Calculations on Sc3Al2N5 (Immm, no. 71) with PBEsol (remark: doubtful) yield an average electron effective mass of 0.35 m_0.
With HSE06, we obtain for neutral interstitial S in wurtzite cadmium(II) sulfide (36-atom cell) a calculated widest gap in the density of states around EF of 1.856 eV and a calculated gap between the highest occupied and lowest unoccupied levels of 1.856 eV. Measurements on undoped CdS (P63mc) find a band gap of 2.42 eV (bulk).